Calculated properties

Task: estimate the HSEsol result for Ge(Si) (6-fold site) in trigonal Sc3Si5 [P31m] (1 in 15).
Answer: N(E) within ~0.4 eV of E_F 0.297 states/eV per atom

Q: What does PBEsol give for monoclinic Ga5Ru2Ca [C2/m]?
A: The N(E) within ~0.4 eV of E_F is 0.452 states/eV per atom.

Q: What does r2SCAN+SOC give for neutral V(Y) (6-fold site) in rhombohedral Y4TeSe2 [R-3m] (28-atom cell)?
A: The N(E) within ~0.4 eV of E_F is 0.609 states/eV per atom.

Task: estimate the WC result for Cu substituting for Sn in NiAs-type PtSn [P63/mmc] (1 in 16).
Answer: N(E) within ~0.4 eV of E_F 0.367 states/eV per atom

Task: estimate the r2SCAN+D3(BJ)-ATM result for a neutral O vacancy (next to 1 In and 2 Sc) in Sc2IrInO8 [Cmmm] (24-atom cell).
Answer: N(E) within ~0.4 eV of E_F 0.446 states/eV per atom

Task: estimate the HISS result for neutral P(i) in rhombohedral ZrYP2 [R-3m] (28-atom cell).
Answer: N(E) within ~0.4 eV of E_F 0.285 states/eV per atom

Q: What does PBEsol give for Cd(Zn) in orthorhombic GaNiZnO4 [Imma] (1 in 4)?
A: The N(E) within ~0.4 eV of E_F is 0.274 states/eV per atom, the spin polarisation near the Fermi level is 75.78 %, the net magnetic moment of the simulation cell (spin only) is 3.943 Bohr magnetons and the largest local spin magnetic moment μ_spin is 0.775 Bohr magnetons.

Q: What does vdW-DF-C09 give for Sn substituting for Mg in Mg3Y3PtPd2 [P31m] (1 in 9)?
A: The N(E) within ~0.4 eV of E_F is 0.686 states/eV per atom.

Q: What does HSE06+D3(BJ) give for neutral V(W) in monoclinic WNbS3Te [Pm] (36-atom cell)?
A: The N(E) within ~0.4 eV of E_F is 0.319 states/eV per atom.

Task: estimate the PBEsol result for In(Zn) in monoclinic ZnPd7Sb2As2 [C2/m] (1 in 4).
Answer: N(E) within ~0.4 eV of E_F 0.439 states/eV per atom

Task: estimate the PBEsol result for neutral V(Ta) in tetragonal NbTaSr2O6 [P4/mmm] (40-atom cell).
Answer: N(E) within ~0.4 eV of E_F 0.145 states/eV per atom

Q: What does r2SCAN give for Na(Nb) (12-fold site) in tetragonal Nb5Te4 [I4/m] (1 in 15)?
A: The N(E) within ~0.4 eV of E_F is 0.624 states/eV per atom.

Task: estimate the r2SCAN result for TiV2Si6 [C222].
Answer: N(E) within ~0.4 eV of E_F 0.348 states/eV per atom

Q: What does HSE06 give for Zn(Cu) in infinite-layer CuSrO2 [P4/mmm] (1 in 8)?
A: The N(E) within ~0.4 eV of E_F is 0.120 states/eV per atom.

Task: estimate the r2SCAN result for orthorhombic CdPd2Ba [Pmmn].
Answer: N(E) within ~0.4 eV of E_F 0.377 states/eV per atom

Q: What does r2SCAN give for Fe2NiGa [P4/mmm]?
A: The N(E) within ~0.4 eV of E_F is 0.598 states/eV per atom, the spin polarisation near the Fermi level is -51.75 % and the largest local spin magnetic moment μ_spin is 2.662 Bohr magnetons.

Task: estimate the r2SCAN result for Ir(Cr) in cubic Laves phase Cr2Nb (1 in 16).
Answer: N(E) within ~0.4 eV of E_F 1.115 states/eV per atom

Q: What does PBEsol give for H(N) in rock-salt zirconium nitride (1 in 16)?
A: The N(E) within ~0.4 eV of E_F is 0.326 states/eV per atom.

Task: estimate the HSE06 result for Cu(Zn) in tetragonal SnZnAu2Sr [I-4m2] (1 in 5).
Answer: N(E) within ~0.4 eV of E_F 0.379 states/eV per atom

Task: estimate the PBEsol result for neutral V(Ag) in hexagonal AuAgBa2As2 [P-6m2] (24-atom cell).
Answer: N(E) within ~0.4 eV of E_F 0.226 states/eV per atom

Task: estimate the PBEsol result for Ti(Sc) in tetragonal AuPtSc [I4mm] (20% Ti).
Answer: N(E) within ~0.4 eV of E_F 0.468 states/eV per atom

Task: estimate the BLYP result for neutral V(Al) (site 2 of 2) in triclinic Al3Ba2 [P-1] (30-atom cell).
Answer: N(E) within ~0.4 eV of E_F 0.627 states/eV per atom

Task: estimate the r2SCAN+rVV10 result for Mo(Ru) in B2 RuV (1 in 16).
Answer: N(E) within ~0.4 eV of E_F 1.292 states/eV per atom

Task: estimate the HSEsol result for orthorhombic Y4BS3 [Cmmm].
Answer: N(E) within ~0.4 eV of E_F 0.215 states/eV per atom, Hill-averaged shear modulus G_H 68.43 GPa, Young's modulus (Voigt–Reuss–Hill average) 165.9 GPa, maximum zone-centre vibrational frequency of the computational cell 467.7 cm^-1, Poisson's ratio (Voigt–Reuss–Hill average) 0.212 and polycrystalline P-wave velocity 6.288 km s⁻¹